DFT results

* bare GaAs(110), surface As atom (bonded to 3 Ga, and to Mo of the adsorbate; 0.3 Å below the adsorbate-free surface's top heavy atom) beside the adsorbed product of the step MoO2Cl2 → MoO2Cl* + Cl*, coverage 0.74 per nm²: HSE06 ΔSCF on r²SCAN+rVV10 geometries (remark: its lab check passed, but had no case like this; the product may have lower forms) ΔBE(As 3d5/2) vs. the substrate peak 0.62 eV